First-principles data

Compound  Space group  System  Theory  Result
tetragonal NiK2H4  #139  -  r2SCAN meta-GGA  GH 8.97 GPa; Young's modulus (Voigt–Reuss–Hill average) 23.03 GPa; elastic constant C11 28.53 GPa; elastic constant C12 10.76 GPa; elastic constant C13 11.43 GPa
hexagonal Ga2Ag3Sr  #191  -  PET-OMat-S (machine-learned potential)  GH 22.81 GPa; Young's modulus (Voigt–Reuss–Hill average) 60.51 GPa; elastic constant C11 86.25 GPa; elastic constant C12 42.67 GPa; elastic constant C13 40.85 GPa; elastic constant C33 103.4 GPa
tetragonal V6Ta  #139  -  PET-MAD-S 1.6 (machine-learned potential)  GH 27.60 GPa; Young's modulus (Voigt–Reuss–Hill average) 77.60 GPa; elastic constant C11 205.3 GPa; elastic constant C12 107.8 GPa; elastic constant C13 100.6 GPa; elastic constant C33 206.2 GPa
Mg4BiSe2Cl  I4/mmm  -  MACE-MPA-0 (machine-learned potential)  GH 24.01 GPa; Young's modulus (Voigt–Reuss–Hill average) 61.31 GPa; elastic constant C11 81.78 GPa; elastic constant C12 37.85 GPa; elastic constant C13 27.72 GPa; elastic constant C33 66.29 GPa
rhombohedral SnLa2SrO6  #148  -  SevenNet-l3i5 (machine-learned potential)  GH 46.81 GPa; Young's modulus (Voigt–Reuss–Hill average) 119.6 GPa; elastic constant C11 184.1 GPa; elastic constant C12 78.27 GPa; elastic constant C13 40.06 GPa; elastic constant C33 138.9 GPa
Nb4Cu  Fmmm  -  MACE-MPA-0 (machine-learned potential)  GH 43.57 GPa; Young's modulus (Voigt–Reuss–Hill average) 119.9 GPa; ν_VRH 0.376; longitudinal sound velocity vl (polycrystalline) 5.108 km s⁻¹; transverse sound velocity vt of the polycrystalline aggregate 2.277 km s⁻¹; ΘD (elastic) 296.3 K
tetragonal AlInNa2Se4  #82  -  PET-OMat-S (machine-learned potential)  GH 9.60 GPa; Young's modulus (Voigt–Reuss–Hill average) 25.79 GPa; elastic constant C11 49.51 GPa; elastic constant C12 22.25 GPa; elastic constant C13 24.43 GPa; elastic constant C33 25.10 GPa
HfNbAg  I4mm  on the lattice of HfZrAg  MACE-MPA-0 (machine-learned potential)  GH 15.54 GPa; Young's modulus (Voigt–Reuss–Hill average) 43.61 GPa; elastic constant C11 90.91 GPa; elastic constant C12 57.89 GPa; elastic constant C13 77.40 GPa; elastic constant C33 84.76 GPa